First-principles data

Formula  Symmetry  Case  Method  Result
Cs8Fe8SnSi15O48  P1  neutral O vacancy, O-rich  r²SCAN+U  formation enthalpy 2.73 eV
HfHgCuKO4  P2/m  Ni_Cu center  the study of a defect (r²SCAN, along one configuration coordinate)  room-temperature spectral width of the acceptor emission 0.40 eV; Huang–Rhys parameter S of the defect center 6.7